Calculated properties

| Crystal | System | Theory | Remark | Result |
|---|---|---|---|---|
| aqueous oxidation of the Si-H bond of Si(CH3)3-H (a cluster model of hydrogen-rich SiC or SiCO) by peracetic acid | extra explicit H2O: 3, etchant: 1 mol/L, mechanism: one-step oxidation | ωB97M-V/SMD//B3LYP-D4 | this method missed its lab check; the change with temperature is unreliable; B3LYP-D4 and ωB97M-V disagree, so the saddle may be misplaced; probably too high, as this functional overestimates saddles with a long O-O bond | Gibbs free energy of activation ΔG‡ at 80 °C for the greatest climb from the reactants or any previously reached minimum 136.6 kJ mol⁻¹; log10(k$_{Eyring}$/s⁻¹) per bond at 80 °C with 1 mol/L etchant -7.3 |
| H$_3$O⁺-assisted cleavage of the Ge–Si bond by HF in water for the GeH$_2$(OH)-SiH$_3$ cluster model of SiGe | direct mechanism with no adduct intermediate, 3 additional explicit waters, preformed etchant complex at 1 mol/L | ωB97M-V/SMD//B3LYP-D4 | this method missed its lab check; the change with temperature is unreliable; ωB97M-V's barriers for Ge and SiGe are far above those from measured etch rates | Gibbs free energy of activation ΔG‡ at 80 °C for the greatest climb from the reactants or any previously reached minimum 180.2 kJ mol⁻¹; log10 of the Eyring rate constant per bond (s⁻¹) at 80 °C and 1 M preassociated etchant -13.8 |
| aqueous-phase Si–O bond cleavage by H2O in a Si(CH$_3$)(OH)$_2$-OSiH$_3$ cluster model of low-k organosilicate glass | in neat water with 6 additional explicit waters, associative route | ωB97M-V/SMD//B3LYP-D4 | this method missed its lab check; the change with temperature is unreliable | Gibbs free energy of activation ΔG‡ at 80 °C for the greatest climb from the reactants or any previously reached minimum 115.6 kJ mol⁻¹; log10(k$_{Eyring}$/s⁻¹) per bond at 80 °C in pure water -4.2; Gibbs free energy of activation ΔG‡ at 160 °C for the greatest climb from the reactants or any previously reached minimum 133.2 kJ mol⁻¹; log10(k$_{Eyring}$/s⁻¹) per bond at 160 °C in pure water -3.1 |
| reaction of the OH⁻ anion with Si(GeH$_3$)(OH)F–GeH$_3$ (model compound for SiGe) that cleaves the Si–Ge linkage in water | 3 additional explicit water molecules, 1 M etchant, associative mechanism | ωB97M-V/SMD//B3LYP-D4 | this method missed its lab check; the change with temperature is unreliable; ωB97M-V's barriers for Ge and SiGe are far above those from measured etch rates | Gibbs free energy of activation ΔG‡ at 80 °C for the greatest climb from the reactants or any previously reached minimum 44.9 kJ mol⁻¹; log10(k$_{Eyring}$/s⁻¹) per bond at 80 °C with 1 mol/L etchant 6.2 |
| Si–Si bond rupture in aqueous medium with F⁻ as the etching species (silicon represented by the cluster SiF$_3$–SiH$_2$SiH$_3$) | 3 additional explicit water molecules, 1 M etchant, associative mechanism | ωB97M-V/SMD//B3LYP-D4 | this method missed its lab check; the change with temperature is unreliable | Gibbs free energy of activation ΔG‡ at 80 °C for the greatest climb from the reactants or any previously reached minimum 70.5 kJ mol⁻¹; log10(k$_{Eyring}$/s⁻¹) per bond at 80 °C with 1 mol/L etchant 2.4 |
| oxidation of a model Si(100) site by H$_2$SO$_5$ in water (Si-Si bond of SiH(OH)-Si, edge of a Si10 cage with H caps) | stepwise oxidation mechanism, with 3 additional explicit waters, etchant as a preformed complex at 1 M | ωB97M-V/SMD//B3LYP-D4 | this method missed its lab check; the change with temperature is unreliable | Gibbs free energy of activation ΔG‡ at 80 °C for the greatest climb from the reactants or any previously reached minimum 115.7 kJ mol⁻¹; log10 of the Eyring rate constant per bond (s⁻¹) at 80 °C and 1 M preassociated etchant -4.3; Gibbs free energy of activation ΔG‡ at 130 °C for the greatest climb from the reactants or any previously reached minimum 126.5 kJ mol⁻¹; log10 of the Eyring rate constant per bond (s⁻¹) at 130 °C and 1 M preassociated etchant -3.5 |
| H$_3$O⁺-assisted cleavage of the Si–Ge bond by HF in water for the SiH(GeH$_3$)(OH)-GeH$_3$ cluster model of SiGe | explicit solvation by 3 extra waters, 1 molar etchant in preassociated form, associative channel | ωB97M-V/SMD//B3LYP-D4 | this method missed its lab check; the change with temperature is unreliable; ωB97M-V's barriers for Ge and SiGe are far above those from measured etch rates | Gibbs free energy of activation ΔG‡ at 80 °C for the greatest climb from the reactants or any previously reached minimum 101.0 kJ mol⁻¹; log10 of the Eyring rate constant per bond (s⁻¹) at 80 °C and 1 M preassociated etchant -2.1 |
| wet-etch reaction in which aqueous OH⁻ breaks the Si-Si bond of silicon modeled as a SiH$_2$(SiH$_3$)-SiH$_3$ cluster | 6 additional explicit water molecules, 1 M etchant, associative mechanism | ωB97M-V/SMD//B3LYP-D4 | this method missed its lab check; the change with temperature is unreliable | Gibbs free energy of activation ΔG‡ at 80 °C for the greatest climb from the reactants or any previously reached minimum 64.5 kJ mol⁻¹; log10(k$_{Eyring}$/s⁻¹) per bond at 80 °C with 1 mol/L etchant 3.3 |
| reaction of the H$_2$F$_3$⁻ anion with Si(OSiH$_3$)(OH)$_2$–OH (model compound for SiO$_2$) that cleaves the Si–O linkage in water | 3 additional explicit water molecules, 1 M etchant, associative mechanism | ωB97M-V/SMD//B3LYP-D4 | this method missed its lab check; the change with temperature is unreliable | Gibbs free energy of activation ΔG‡ at 80 °C for the greatest climb from the reactants or any previously reached minimum 56.3 kJ mol⁻¹; log10(k$_{Eyring}$/s⁻¹) per bond at 80 °C with 1 mol/L etchant 4.5 |
| H$_3$O⁺-assisted cleavage of the Sn–O bond by HF in water for the Sn(OH)F$_2$-OSn(OH)$_3$ cluster model of SnO$_2$ | microsolvated by 3 additional H2O, c(preassociated etchant) = 1 mol/L, entering ligand first adds to the metal center | ωB97M-V/SMD//B3LYP-D4 | this method missed its lab check; the change with temperature is unreliable; the metal has fewer neighbors than in many solids, so may react far more easily than its film; the metal may hold too few waters; ωB97M-V's barriers on metals are below measured ones; forms with a further bridge, which can be much lower, were left out | Gibbs free energy of activation ΔG‡ at 80 °C for the greatest climb from the reactants or any previously reached minimum 67.0 kJ mol⁻¹; log10 of the Eyring rate constant per bond (s⁻¹) at 80 °C and 1 M preassociated etchant 3.0 |
| the aqueous oxidation of the Si-Si bond of SiH2(OH)-SiH3 (a cluster model of silicon) by H2O2 with NH3 | 3 further explicit waters, etchant at 1 mol/L, its parts already together, multistep oxidation | ωB97M-V/SMD//B3LYP-D4 | this method missed its lab check; the change with temperature is unreliable | Gibbs free energy of activation ΔG‡ at 80 °C for the greatest climb from the reactants or any previously reached minimum 61.8 kJ mol⁻¹; log10 of the Eyring rate constant per bond (s⁻¹) at 80 °C and 1 M preassociated etchant 3.7 |
| water attack facilitated by H$_3$PO$_4$(aq) on the SiN_x model cluster Si(NH$_2$)$_3$-NH$_2$ with rupture of the Si–N bond | 3 additional explicit water molecules, 1 M etchant, associative mechanism | ωB97M-V/SMD//B3LYP-D4 | this method missed its lab check; the change with temperature is unreliable; ωB97M-V's Si-N barriers are far below those from measured etch rates | Gibbs free energy of activation ΔG‡ at 80 °C for the greatest climb from the reactants or any previously reached minimum 37.9 kJ mol⁻¹; log10(k$_{Eyring}$/s⁻¹) per bond at 80 °C with 1 mol/L etchant 7.3; Gibbs free energy of activation ΔG‡ at 160 °C for the greatest climb from the reactants or any previously reached minimum 37.8 kJ mol⁻¹; log10(k$_{Eyring}$/s⁻¹) per bond at 160 °C with 1 mol/L etchant 8.4 |